Computed values

La2PtMgN (lanthanum platinum magnesium nitride) (P4/mmm) by PBEsol (remark: without LO-TO splitting) → highest phonon wavenumber at q = 0 (without LO–TO splitting) 614 cm-1
VNO5 (P4/nmm) by BEEF-vdW → atomic volume 11 Å³ per atom
intermetallic Ba2SrNa (Cmmm), on the lattice of Ba2SrCa by OFR2 (remark: doubtful) → mean Fermi velocity ⟨vF⟩ 2.586 10⁵ m/s
BeZn3SeTe3 (Cm) by LDA (remark: doubtful: it includes the strain energy of another functional's geometry) → ΔHf -0.4 eV per atom
ordered Sn0.125Ge0.125Si0.75 (Pmm2), at 1 GPa by r²SCAN (remark: without LO-TO splitting) → highest phonon wavenumber at q = 0 (without LO–TO splitting) 490 cm-1
intermetallic CuAgZn2 (Fm-3m) by HISS → frequency of the lowest Γ-point optical mode (negative values denote imaginary frequencies) 119.7 cm-1
SnHfO3 (tin hafnium oxide) (R-3c) by PBEsol → ΔHf -2.5 eV per atom
Y2O3 (P63/mmc) by MS-PBEl → calculated lowest direct band-gap energy E_dir 3.868 eV; vs measured: Y2O3 (Ia-3): band gap 5.6 eV (approximate value)